Simulation summary

We ran HISS on Co3 Si1 (space group #221) and found that its lowest optical phonon at the zone centre (negative if imaginary) is 190.6 cm⁻¹.